According to r2SCAN+rVV10, a single Sn adatom on the Ir(100) surface has a shortest adatom–Ir bond length at the global-minimum site of 2.74 Å, a height h at the preferred adsorption site, above the top atom of the clean surface of 1.96 Å, a Bader charge in the most favourable adsorption site of 0.65 e and an absolute Hirshfeld spin moment of the adatom at its most stable site of 0.00 μB.